Computed values

1. In-Ga-O in the amorphous phase (In:Ga at. ratio 3:1), O atom (bonded to 4 In; 3.45 Å from the defect) at an O vacancy (charge 0; the missing O was bonded to 2 In and 2 Ga; nearest metals Ga at 1.8 Å, In at 1.9 Å, Ga at 2.2 Å, In at 2.7 Å and Ga at 3.3 Å): LAK on r²SCAN geometries (remark: such values missed their lab check; a learned potential made the glass; it may ionize in a larger cell) oxygen-17 quadrupolar coupling C_Q -1.81 MHz